Calculated properties

Calculations on the point defect K_Ba in Ba₃In₂O₆ (I4/mmm) (4e site at (0, 0, 0.18), most favorable growth conditions for the defect) with r2SCAN with HSE06 band edges (remark: further charges may be stable) yield a formation energy with Fermi level in mid gap of 0.87 eV.